Within r²SCAN, an In atom (neighbours O at 2.05, 2.11, 2.15 and 2.17 Å; nearest metal Ga at 3.38 Å; 2.2 Å from the defect) at an O vacancy (charge +1; the missing O was bonded to 2 In and 1 Ga; nearest metals Ga at 1.8 Å, In at 2.2 Å, In at 2.2 Å, Ga at 3.3 Å and Ga at 3.5 Å) in amorphous In-Ga-Zn oxide (In:Ga:Zn = 1:1:2) (remark: a learned potential made the glass; it may ionize in a larger cell; this form is never the stable one in HSE06) is found to have a net s spin on the atom (in its PAW sphere) of 0.015 electrons, a net p spin on the atom (in its PAW sphere) of 0.002 electrons and a net d spin on the atom (in its PAW sphere) of 0.001 electrons. An In atom (neighbours O at 2.10, 2.14, 2.19 and 2.37 Å; nearest metal In at 3.06 Å; 2.04 Å from the defect) with the most spin in its sphere at an O vacancy (charge +1; the missing O was bonded to 3 In; nearest metals In at 2.0 Å, In at 2.3 Å, In at 2.4 Å, Ga at 3.3 Å and Ga at 3.7 Å) in low-density amorphous structure of InGaZnO4 at 4.75 grams per cubic centimetre was studied in LAK on r2SCAN geometries (remark: a learned potential made the glass; this form is never the stable one in HSE06), where its net s spin on the atom (in its PAW sphere) equals 0.129 electrons, its net p spin on the atom (in its PAW sphere) equals 0.065 electrons and its net d spin on the atom (in its PAW sphere) equals 0.002 electrons. An In atom (neighbours O at 2.08, 2.09, 2.18, 2.39 and 2.53 Å; nearest metal Zn at 3.24 Å; 1.98 Å from the defect) with the most spin in its sphere at an O vacancy (charge +1; the missing O was bonded to 3 In; nearest metals In at 2.0 Å, In at 2.0 Å, In at 2.2 Å, Ga at 3.5 Å and Zn at 3.7 Å) in amorphous 3:1:2 indium-gallium-zinc oxide was studied in LAK on r2SCAN geometries (remark: a learned potential made the glass; this form is never the stable one in HSE06), where its net s spin on the atom (in its PAW sphere) equals 0.062 electrons, its net p spin on the atom (in its PAW sphere) equals 0.057 electrons and its net d spin on the atom (in its PAW sphere) equals 0.004 electrons. A Ga atom (neighbours O at 1.82, 1.92 and 1.96 Å; nearest metal Zn at 3.07 Å; 1.81 Å from the defect) with the most spin in its sphere at an O vacancy holding one H (charge 0; as H on metal; the missing O was bonded to 1 In, 1 Ga and 1 Zn; nearest metals Zn at 1.8 Å, Ga at 1.8 Å, In at 2.5 Å, Ga at 3.1 Å and Zn at 3.2 Å) in amorphous 1:3:2 indium-gallium-zinc oxide was studied in LAK on r2SCAN geometries (remark: a learned potential made the glass; this form is never the stable one in HSE06), where its net s spin on the atom (in its PAW sphere) equals 0.149 electrons, its net p spin on the atom (in its PAW sphere) equals 0.113 electrons and its net d spin on the atom (in its PAW sphere) equals 0.003 electrons. Within LAK on r2SCAN geometries, an H atom (no metal; nearest O at 2.23 and 2.35 Å) with the most spin in its sphere at interstitial H (charge 0; as unbonded H; nearest metals Ga at 2.4 Å, Ga at 2.7 Å, Ga at 2.8 Å, Ga at 2.9 Å and Ga at 3.0 Å) in glassy Ga2O3 (remark: a learned potential made the glass; this form is never the stable one in HSE06) is found to have a net s spin on the atom (in its PAW sphere) of 0.356 electrons. A Ga atom (neighbours O at 1.90, 1.92, 1.94, 1.95 and 2.02 Å; H at 2.07 Å; nearest metal Ga at 2.90 Å; 2.07 Å from the defect) at interstitial H (charge 0; as H on metal; nearest metals Ga at 2.1 Å, Ga at 2.1 Å, Ga at 2.6 Å, Ga at 3.0 Å and Ga at 3.1 Å) in amorphous InGaO_x (In/Ga = 1/5) was studied in HSE06 on r2SCAN geometries (remark: a learned potential made the glass; this form is never the stable one in HSE06), where its net s spin on the atom (in its PAW sphere) equals -0.006 electrons, its net p spin on the atom (in its PAW sphere) equals 0.001 electrons and its net d spin on the atom (in its PAW sphere) equals 0.013 electrons. An In atom (neighbours O at 2.06, 2.07, 2.13 and 2.13 Å; nearest metal Zn at 3.14 Å; 1.91 Å from the defect) at an O vacancy (charge +1; the missing O was bonded to 1 In, 1 Ga and 1 Zn; nearest metals Zn at 1.8 Å, In at 1.9 Å, Ga at 2.4 Å, Zn at 3.0 Å and In at 3.3 Å) in amorphous 2:1:2 indium-gallium-zinc oxide was studied in LAK on r2SCAN geometries (remark: a learned potential made the glass; this form is never the stable one in HSE06), where its net s spin on the atom (in its PAW sphere) equals 0.030 electrons, its net p spin on the atom (in its PAW sphere) equals 0.032 electrons and its net d spin on the atom (in its PAW sphere) equals 0.016 electrons. A Ga atom (neighbours O at 1.82, 1.88 and 1.94 Å; nearest metal Ga at 2.98 Å; 1.71 Å from the defect) with the most spin in its sphere at an O vacancy holding one H (charge 0; as H on metal; the missing O was bonded to 3 Ga; nearest metals Ga at 1.7 Å, Ga at 1.7 Å, Ga at 2.0 Å, Ga at 3.3 Å and Zn at 3.4 Å) in amorphous GaZnO_x (Ga/Zn = 2/1) was studied in HSE06 on r2SCAN geometries (remark: a learned potential made the glass; this form is never the stable one in HSE06), where its net s spin on the atom (in its PAW sphere) equals 0.159 electrons, its net p spin on the atom (in its PAW sphere) equals 0.121 electrons and its net d spin on the atom (in its PAW sphere) equals 0.005 electrons. An O atom (neighbours Ga at 1.83 Å (which has 4 O), Zn at 1.92 Å (3 O), Zn at 1.97 Å (3 O); 3.11 Å from the defect) at an O vacancy (charge +1; the missing O was bonded to 3 In and 1 Zn; nearest metals Zn at 1.9 Å, In at 2.0 Å, In at 2.4 Å, In at 2.7 Å and Zn at 3.5 Å) in amorphous 2:1:1 indium-gallium-zinc oxide was studied in HSE06 on r2SCAN geometries (remark: a learned potential made the glass; this form is never the stable one in HSE06), where its net s spin on the atom (in its PAW sphere) equals 0.005 electrons and its net p spin on the atom (in its PAW sphere) equals 0.045 electrons. A Zn atom (neighbours O at 1.92, 1.98, 2.03 and 2.05 Å; nearest metal Zn at 2.85 Å; 4.3 Å from the defect) at an O vacancy (charge +1; the missing O was bonded to 2 Ga and 1 Zn; nearest metals Ga at 1.6 Å, Zn at 2.0 Å, Ga at 2.9 Å, Zn at 3.0 Å and Ga at 3.4 Å) in amorphous Ga-Zn oxide (Ga:Zn = 1:5) was studied in HSE06 on r2SCAN geometries (remark: a learned potential made the glass; this form is never the stable one in HSE06), where its net s spin on the atom (in its PAW sphere) equals 0.002 electrons, its net p spin on the atom (in its PAW sphere) equals 0.002 electrons and its net d spin on the atom (in its PAW sphere) equals 0.001 electrons. Within LAK on r2SCAN geometries, an In atom (neighbours O at 2.09, 2.11, 2.16, 2.18 and 2.27 Å; nearest metal Ga at 2.97 Å; 3.97 Å from the defect) at an O vacancy holding one H (charge 0; as H on metal; the missing O was bonded to 1 In, 1 Ga and 1 Zn; nearest metals In at 2.0 Å, Zn at 2.1 Å, Ga at 2.5 Å, Ga at 3.2 Å and Zn at 3.5 Å) in amorphous 1:2:1 indium-gallium-zinc oxide (remark: a learned potential made the glass; this form is never the stable one in HSE06) is found to have a net s spin on the atom (in its PAW sphere) of -0.002 electrons, a net p spin on the atom (in its PAW sphere) of -0.002 electrons and a net d spin on the atom (in its PAW sphere) of 0.000 electrons. An O atom (neighbours In at 2.06 Å (which has 5 O), In at 2.09 Å (5 O), In at 2.13 Å (6 O); 2.43 Å from the defect) at an O vacancy (charge +1; the missing O was bonded to 4 In; nearest metals In at 1.9 Å, In at 2.2 Å, In at 2.3 Å, In at 2.6 Å and In at 3.6 Å) in glassy In2O3 was studied in LAK on r2SCAN geometries (remark: a learned potential made the glass; it may ionize in a larger cell; this form is never the stable one in HSE06), where its net s spin on the atom (in its PAW sphere) equals 0.004 electrons and its net p spin on the atom (in its PAW sphere) equals 0.032 electrons. Within HSE06 on r2SCAN geometries, an O atom (neighbours Ga at 1.90 Å (which has 5 O), Ga at 1.94 Å (5 O), Ga at 1.98 Å (5 O), Zn at 2.15 Å (5 O); 2.46 Å from the defect) at interstitial H (charge 0; as H on metal; nearest metals Zn at 1.8 Å, Ga at 2.6 Å, Ga at 2.7 Å, Ga at 2.9 Å and Zn at 3.1 Å) in amorphous 2:3:1 indium-gallium-zinc oxide (remark: a learned potential made the glass; this form is never the stable one in HSE06) is found to have a net s spin on the atom (in its PAW sphere) of 0.005 electrons and a net p spin on the atom (in its PAW sphere) of 0.071 electrons. An In atom (neighbours O at 2.13, 2.22, 2.22 and 2.25 Å; H at 1.95 Å; nearest metal Zn at 3.15 Å; 1.95 Å from the defect) at an O vacancy holding one H (charge 0; as H on metal; the missing O was bonded to 2 In and 2 Zn; nearest metals In at 1.9 Å, In at 2.2 Å, Zn at 2.3 Å, Zn at 2.5 Å and In at 3.5 Å) in amorphous 1:1:4 indium-gallium-zinc oxide was studied in r²SCAN (remark: a learned potential made the glass; it may ionize in a larger cell; this form is never the stable one in HSE06), where its net s spin on the atom (in its PAW sphere) equals 0.033 electrons, its net p spin on the atom (in its PAW sphere) equals 0.043 electrons and its net d spin on the atom (in its PAW sphere) equals 0.008 electrons. Within LAK on r2SCAN geometries, an O atom (neighbours Ga at 1.84 Å (which has 4 O), Zn at 1.95 Å (3 O), In at 2.10 Å (5 O); 2.49 Å from the defect) at an O vacancy holding two H (charge +1; as two H on metals; the missing O was bonded to 4 Zn; nearest metals Zn at 1.8 Å, Zn at 1.9 Å, Zn at 1.9 Å, Zn at 2.1 Å and Ga at 3.5 Å) in amorphous 5:1:6 indium-gallium-zinc oxide (remark: a learned potential made the glass; the structure isn't a minimum in HSE06; this form is never the stable one in HSE06) is found to have a net s spin on the atom (in its PAW sphere) of 0.002 electrons and a net p spin on the atom (in its PAW sphere) of 0.030 electrons. An O atom (neighbours Zn at 1.93 Å (which has 4 O), Zn at 1.93 Å (3 O), Zn at 1.95 Å (4 O), Zn at 2.06 Å (4 O); 3.12 Å from the defect) at an O vacancy (charge +1; the missing O was bonded to 1 In and 2 Zn; nearest metals Zn at 1.9 Å, Zn at 1.9 Å, In at 2.1 Å, Zn at 3.3 Å and Zn at 3.4 Å) in amorphous InZnO_x (In/Zn = 1/2) was studied in r²SCAN (remark: a learned potential made the glass; this form is never the stable one in HSE06), where its net s spin on the atom (in its PAW sphere) equals 0.003 electrons and its net p spin on the atom (in its PAW sphere) equals 0.050 electrons.